Computed values

compound, space group, functional, g(EF) [per eV per atom]
trigonal Ga₂ZnPt₂Y, "P3̄m1, trigonal", r²SCAN, 0.38